Compound & System & Theory & Remark & Quadrupole coupling C_Q of ⁷¹Ga [MHz] & Field-gradient asymmetry η \\
\hline
reduced-density amorphous InGaZnO$_4$ (ρ = 4.75 g cm⁻³) & Ga atom (neighbours O at 1.92, 1.94, 1.99 and 1.99 Å; H at 1.66 Å; nearest metal Zn at 2.71 Å; 1.66 Å from the defect) at an O vacancy holding one H (charge -1; as H on metal; the missing O was bonded to 1 In, 1 Ga and 2 Zn; nearest metals Zn at 1.7 Å, Ga at 2.0 Å, Zn at 2.3 Å, In at 2.5 Å and Zn at 3.2 Å) & r2SCAN meta-GGA & such values missed their lab check; a learned potential made the glass; it may ionize in a larger cell; metals trap two of the electrons, and in HSE06 such forms are almost never as stable as charge +1 & 13.6 & 0.36 \\